First-principles data

YZr$_2$Co$_3$ (P4/mmm) was studied in MACE-MPA-0 (machine-learned potential), where its lowest ω$_{opt}$(Γ) (< 0 if imaginary) equals 58.24 cm⁻¹.
Within PET-OMat-S (machine-learned potential), Zr$_3$Cr$_2$C$_2$N$_3$ (I4mm) is found to have a lowest ω$_{opt}$(Γ) (< 0 if imaginary) of 37.94 cm⁻¹.
Mg$_2$Zn$_3$Se$_3$Te$_2$ (Cm) was studied in PET-OMAD-S+D3(BJ) (machine-learned potential), where its lowest ω$_{opt}$(Γ) (< 0 if imaginary) equals 39.82 cm⁻¹.
Within MACE-MPA-0 (machine-learned potential), Co$_4$Ga$_3$Ge (R$\bar{3}$m) is found to have a lowest ω$_{opt}$(Γ) (< 0 if imaginary) of 105.1 cm⁻¹.
Within PBEsol, MnIrZn4 (Immm) (remark: not the ground state) is found to have a lowest ω$_{opt}$(Γ) (< 0 if imaginary) of 45.56 cm⁻¹.
TiFe$_2$Al (P4/mmm) ((100)-plane biaxial strain: -1.5%) was studied in EAM (force field), where its lowest ω$_{opt}$(Γ) (< 0 if imaginary) equals 171.4 cm⁻¹.
VAl$_{12}$ (Im$\bar{3}$) was studied in PET-OMat-S (machine-learned potential), where its lowest ω$_{opt}$(Γ) (< 0 if imaginary) equals 146.0 cm⁻¹.
NiAgCu$_2$Al$_6$ (P3m1) was studied in EAM (force field), where its lowest ω$_{opt}$(Γ) (< 0 if imaginary) equals 35.70 cm⁻¹.
Within SevenNet-l3i5 (machine-learned potential), Ba$_2$Cu$_2$NiO$_2$Se$_2$ (I4/mmm) is found to have a lowest ω$_{opt}$(Γ) (< 0 if imaginary) of 45.42 cm⁻¹.
Within PET-OMat-S (machine-learned potential), Ga$_3$Y$_4$BN$_8$ (P3m1) is found to have a lowest ω$_{opt}$(Γ) (< 0 if imaginary) of -327.4 cm⁻¹.
CsSrH$_3$ (Pm$\bar{3}$m) (uniaxial strain ε = -1% along [001]) was studied in r2SCAN, where its lowest ω$_{opt}$(Γ) (< 0 if imaginary) equals 69.34 cm⁻¹.
Within SevenNet-0 (machine-learned potential), TiVMn$_4$ (P$\bar{3}$m1) is found to have a lowest ω$_{opt}$(Γ) (< 0 if imaginary) of 78.20 cm⁻¹.
Ca$_4$ZnSe$_5$ (R$\bar{3}$m) was studied in MACE-MPA-0 (machine-learned potential), where its lowest ω$_{opt}$(Γ) (< 0 if imaginary) equals -29.09 cm⁻¹.
Within PET-MAD-S 1.6+D3(BJ) (machine-learned potential), BaLuLiS$_2$Te (Cmcm) is found to have a lowest ω$_{opt}$(Γ) (< 0 if imaginary) of 19.65 cm⁻¹.
V$_{15}$Mn (Cmmm) was studied in PET-OMat-S (machine-learned potential), where its lowest ω$_{opt}$(Γ) (< 0 if imaginary) equals 95.90 cm⁻¹.
Sc$_6$TeSe$_4$ (C2/m) was studied in MACE-MPA-0 (machine-learned potential), where its lowest ω$_{opt}$(Γ) (< 0 if imaginary) equals 48.63 cm⁻¹.
Co$_2$Ni$_2$AlSn (Pmc2$_1$) was studied in PET-OMat-S (machine-learned potential), where its lowest ω$_{opt}$(Γ) (< 0 if imaginary) equals 75.51 cm⁻¹.
C2F6Hg2O6S2 (P-1) was studied in r2SCAN+D3(BJ), where its lowest ω$_{opt}$(Γ) (< 0 if imaginary) equals 37.45 cm⁻¹.
HfTaS2Te2 (P3m1) was studied in rVV10, where its lowest ω$_{opt}$(Γ) (< 0 if imaginary) equals 21.22 cm⁻¹.
Within r2SCAN+D3(BJ)-ATM, Sr$_2$Zr$_3$O$_8$ (C2/m) is found to have a lowest ω$_{opt}$(Γ) (< 0 if imaginary) of 105.5 cm⁻¹, a ⟨ε$_∞$⟩ of 3.659 and a polarization-averaged long-wavelength refractive index of 1.913.
C$_4$H$_3$BrN$_2$ (P2$_1$/c) (under 2 GPa pressure) was studied in PET-OMat-S+D3(BJ) (machine-learned potential), where its lowest ω$_{opt}$(Γ) (< 0 if imaginary) equals -68.82 cm⁻¹.
Within MACE-MPA-0 (machine-learned potential), Zr$_2$OsSi$_2$ (C2/m) is found to have a lowest ω$_{opt}$(Γ) (< 0 if imaginary) of 99.01 cm⁻¹.
Li$_2$BaGeO$_4$ (I$\bar{4}$2m) was studied in rigid-ion Morse (force field), where its lowest ω$_{opt}$(Γ) (< 0 if imaginary) equals 130.4 cm⁻¹.
SrAuSe$_2$ (C2/m) was studied in HSE06 (remark: doubtful: the cells may differ in a second way, such as a distortion that only some of them made, so their differences needn't come from the stated change), where its lowest ω$_{opt}$(Γ) (< 0 if imaginary) equals 32.73 cm⁻¹.
Within PET-OMAD-S (machine-learned potential), Li3PSe4 (I-42m) is found to have a lowest ω$_{opt}$(Γ) (< 0 if imaginary) of 44.51 cm⁻¹.
Within PET-MAD-S 1.6 (machine-learned potential), K$_2$PdF$_6$ (Fm$\bar{3}$m) is found to have a lowest ω$_{opt}$(Γ) (< 0 if imaginary) of 45.56 cm⁻¹.
Within EAM (force field), NiCu$_4$ (I4/mmm) is found to have a lowest ω$_{opt}$(Γ) (< 0 if imaginary) of 104.4 cm⁻¹.
COTe (R3m) (under 0.5 GPa pressure) was studied in optB88-vdW, where its lowest ω$_{opt}$(Γ) (< 0 if imaginary) equals 98.58 cm⁻¹.
Within PET-OMat-S (machine-learned potential), a sheet of Cd2SSe is found to have a lowest ω$_{opt}$(Γ) (< 0 if imaginary) of 51.85 cm⁻¹.
CoPdSi (P4/nmm) was studied in MACE-MPA-0 (machine-learned potential), where its lowest ω$_{opt}$(Γ) (< 0 if imaginary) equals 119.6 cm⁻¹.
Sn3GeSe4 (R3m) was studied in PET-MAD-S 1.6 (machine-learned potential), where its lowest ω$_{opt}$(Γ) (< 0 if imaginary) equals 48.51 cm⁻¹.
YTlB$_2$O$_6$ (R$\bar{3}$) was studied in MACE-MPA-0+D3(BJ) (machine-learned potential), where its lowest ω$_{opt}$(Γ) (< 0 if imaginary) equals 96.81 cm⁻¹.